Pd3As2 (Ibam) was studied in r²SCAN, where its first-neighbor distance r(Pd–As) equals 2.46 Å.
orthorhombic Ca3Zn6Ga5 (Pmmn, orthorhombic) was studied in r²SCAN, where its first-neighbor distance r(Zn–Ga) equals 2.54 Å, its shortest Zn–Zn distance equals 2.56 Å, its first-neighbor distance r(Ca–Ga) equals 3.06 Å and its first-neighbor distance r(Ca–Zn) equals 3.09 Å.
Within r²SCAN, orthorhombic HfMoFe (Imma, orthorhombic) is found to have a shortest Fe–Fe distance of 2.56 Å, a shortest Mo–Mo distance of 2.58 Å and a first-neighbor distance r(Hf–Mo) of 3.01 Å.
rhombohedral MnReF6 (R-3, rhombohedral) was studied in r2SCAN+U, where its first-neighbor distance r(Re–F) equals 1.96 Å and its first-neighbor distance r(Mn–F) equals 2.11 Å.